We ran r²SCAN on Pd5Au2Te [I4/mmm, tetragonal] and found that its main component Vzz of the EFG tensor at Au is 3.26 ×10²¹ V/m², its ηQ(Au) is 0.00, its magnitude of the Au quadrupole coupling constant is 43.2 MHz and its highest Au NQR frequency is 21.6 MHz.
When VNi2Rh5 [Fmm2, orthorhombic] is calculated with r²SCAN + spin-orbit coupling, the nickel orbital moment m_orb for S ∥ a is 0.050 μB.